First-principles data

We ran r2SCAN+rVV10 on the reaction B-N + HF → B-F + H-N of one molecule with one B-N bond in a-SiBCN containing 8 at.% H (Si<sub>28</sub>B<sub>24</sub>N<sub>54</sub>C<sub>8</sub>H<sub>10</sub> cell) (at one 1.44 Å bond picked for a low transition state, with the attacked B bonded to 3 N, and the leaving N to 1 H, 1 B and 1 Si at angles of 116° and 118° to the bond, in the product) (remark: the glass is a bond-switching model; the attacked bond doesn't fully break) and found that its distance of the departing nitrogen atom from the attacked boron atom is 1.63 Å, its B–F distance (attacked atom to the molecule's F) is 1.43 Å, its interatomic distance between the reacting molecule's F and the migrating H is 2.21 Å and its N···H distance (leaving atom to transferred atom) is 1.04 Å.
We ran r2SCAN meta-GGA on a sulfur substitutional adjacent to a selenium substitutional in diamond cubic silicon (defect charge of 0) (remark: such values missed their lab check; one k-point can split like atoms by about 0.3 eV; the frozen core may make Si's shifts 10 to 20% too large) and found that its ΔE<sub>B</sub>(Si 2p) relative to the perfect crystal (initial state, mean of 3 atoms 3.0 Å from the defect centre) is 0.69 eV, its ΔE<sub>B</sub>(Si 2p) relative to the perfect crystal (initial state, mean of 3 atoms 3.2 Å from the defect centre) is 0.60 eV, its ΔE<sub>B</sub>(Si 2p) relative to the perfect crystal (initial state, mean of 3 atoms 4.0 Å from the defect centre) is 0.15 eV, its ΔE<sub>B</sub>(Si 2p) relative to the perfect crystal (initial state, mean of 3 atoms 4.8 Å from the defect centre) is 0.01 eV and its ΔE<sub>B</sub>(Si 2p) relative to the perfect crystal (initial state, mean of 3 atoms 5.0 Å from the defect centre) is 0.02 eV.
When a free-standing (110) slab of polar orthorhombic (Pca21) ZrO<sub>2</sub> with 6 cation layers (polar along c, both faces bare) is calculated with HSE06 on r2SCAN+rVV10 geometries (remark: this method missed its lab check; the k-mesh can miss a band edge), the ionization energy from the bulk VBM averaged over both surfaces is 6.79 eV.
When a free-standing (001) slab of polar orthorhombic (Pca21) HfO<sub>2</sub> with 6 cation layers (polar axis along c, 2 H<sub>2</sub>O adsorbed on each surface and 1 H⁺ transferred from the positive to the negative surface per 26 Å² cell) is calculated with HSE06 on r2SCAN+rVV10 geometries (remark: not checked against measurements), the surface energy σ (mean of both faces, relative to the crystal and free H2O at 0 K) is -0.10 J m⁻², the energy with respect to the bulk monoclinic (P21/c) phase and isolated H<sub>2</sub>O at 0 K is 44.9 meV per cation and the ΔE<sub>bulk</sub> of the parent phase relative to the m-phase (P21/c) is 72.4 meV per cation.
We ran transition-state theory on ωB97M-V//r2SCAN+rVV10 on the reaction O-H* + Hf(OtBu)4 → O-Hf(OtBu)3* + tBuOH (Hf(OtBu)4 = tetrakis(tert-butoxo)hafnium) at a full inhibitor layer of butylphosphonic acid (bound by BuPO3H2 + OH* → PC4H10O3* + H2O; 3.4 per nm²) on OH-terminated amorphous SiO<sub>2</sub> (4.1 OH nm⁻²) (at a gas pressure of 10 Pa, in a 1.45 nm² simulation cell) (remark: not checked against measurements; crowded by its periodic images; from a constrained structure, not a true saddle; one patch of a glass that a learned potential made; other bonds change too; the final products' energy is unknown; the slab has a lower form; with estimated vibrations) and found that its log10(r<sub>net</sub> / s⁻¹) per site at 150 °C, competing reactions neglected is -71.9, its log10(r<sub>net</sub> / s⁻¹) per site at 250 °C, competing reactions neglected is -59.8 and its log10(r<sub>net</sub> / s⁻¹) per site at 350 °C, competing reactions neglected is -51.5.
When Ge-O bond breaking by F⁻(aq) in SiGe modeled as a GeH<sub>2</sub>(SiH<sub>3</sub>)-OH cluster (3 extra explicit H2O, [etchant] = 1 M, associative pathway) is calculated with r2SCAN-D4/SMD//B3LYP-D4 (remark: this method missed its lab check; no saddle was found, so a constrained structure stands in for it), the ΔG‡(TS1) vs. separated reactants (Ge–F formation, 25 °C) is 44.0 kJ/mol and the ΔG‡ for Ge-O bond cleavage via TS3 measured from the separated reactants at 25 °C is 78.7 kJ/mol.
We ran rev-vdW-DF2 with HSE06 band edges on a molybdenum-on-boron substitution in zinc-blende boron phosphide (chemical potentials referenced to the elemental phases) (remark: not converged with the cell's size; not checked against measurements) and found that its defect formation energy with E<sub>F</sub> halfway between the VBM and CBM is 5.14 eV and its preferred defect charge q with the electron chemical potential at mid-gap is 0.00 e.
We ran ωB97X-D3(BJ) on gaseous SiCl3(OMe)⁺ (doublet, cation of: trichloro(methoxy)silane) and found that its shortest central atom–ligand distance d(Si–Cl) is 1.973 Å, its maximum centre-to-ligand Si–Cl distance is 1.984 Å, its d(Si–O) is 1.788 Å, its min ∠Cl-Si-Cl is 115 °, its maximum bond angle θ(Cl-Si-Cl) is 117 ° and its smallest Cl–Si–O bond angle is 98 °.
We ran r2SCAN+rVV10 on MeSH adsorbed on 4H-SiC(0001), with one OH on each top Si atom (adsorbed as the whole molecule, 1.02 per square nanometre) (remark: not checked against measurements; an idealized termination) and found that its binding energy to the surface (negative if bound) is -0.31 eV.
We ran r2SCAN+rVV10//rev-vdW-DF2 on Mo(PF3) adsorbed on Mo/N-terminated β-Mo2N(001) (remark: the same calculation in rev-vdW-DF2 missed its lab check) and found that its formation energy relative to Mo(s), HF(g), PH<sub>3</sub>(g) and H<sub>2</sub>(g) is -0.94 eV.
When an O atom (bonded to 1 In, 1 Ga and 2 Zn; 3.73 Å from the defect) at interstitial H (charge -1; as a hydroxyl; nearest metals Ga at 2.4 Å, In at 2.7 Å, In at 2.9 Å, Zn at 2.9 Å and In at 3.1 Å) in amorphous indium gallium zinc oxide with an atomic ratio of In:Ga:Zn = 2:1:1 is calculated with HSE06 on r2SCAN geometries (remark: such values missed their lab check; a learned potential made the glass; the structure isn't a minimum in HSE06; it may ionize in a larger cell; metals trap two of the electrons, and in HSE06 such forms are almost never as stable as charge +1; includes a lasting rearrangement of the glass), the oxygen-17 quadrupolar coupling C_Q is 2.95 MHz.
We ran PBEsol + Boltzmann transport with a constant relaxation time on BaPd2P4 (space group I4/mmm) (r2SCAN structure) (remark: the same calculation in r2SCAN missed its lab check on Hall coefficients for a constant mean free path) and found that its low-field Hall coefficient R<sub>0</sub> for H ∥ a at T = 295 K is 1.31 ×10⁻¹⁰ m³/C, its low-field ordinary Hall coeff. (295 K, B ∥ c, n-type negative) is 10.6 ×10⁻¹⁰ m³/C and its orientationally averaged weak-field ordinary Hall coefficient at 295 K is 4.42 ×10⁻¹⁰ m³/C.
When a Ga atom (bonded to 4 O at 1.80 to 1.98 Å) in amorphous indium gallium zinc oxide with an atomic ratio of In:Ga:Zn = 1:3:6 (undefected host, quenched structure no. 2) is calculated with r2SCAN with semicore states (remark: such values missed their lab check; a learned potential made the glass), the C_Q(⁷¹Ga) is 32.7 MHz.
We ran ωB97X-D3(BJ) on the gas-phase oxidative-addition pathway from RhCl(PF3) + H2 to RhH2Cl(PF3) and found that its Hirshfeld stockholder charge of the first reactant's rhodium atom is 0.35 e, its H–H distance of the second reactant's reacting bond is 0.76 Å and its MBO of the reacting H–H bond in reactant 2 is 1.00.
When the reaction HCl* → Cl* + H* on Si-terminated C54-TiSi2(111) precovered with 8.8 Si per nm² (1.36 nm² of surface per periodic cell) is calculated with RPBE//rev-vdW-DF2, the intrinsic activation energy of the surface step, from the adsorbed reactant is 0.50 eV, the E<sub>a</sub>,rev (from separately adsorbed products) is 1.39 eV, the E<sub>a</sub>,app (from the gas-phase reactant) is 0.54 eV and the ΔE<sub>TS</sub> relative to the clean surface (gas-phase reference for both) is 0.30 eV.
When the bond scission of adsorbed CF<sub>3</sub> that gives CF<sub>2</sub>* and F* on ruthenium (0001) is calculated with r2SCAN+rVV10//rev-vdW-DF2 (remark: not checked against measurements), the ΔE<sub>rxn</sub> (species adsorbed separately) is -0.59 eV.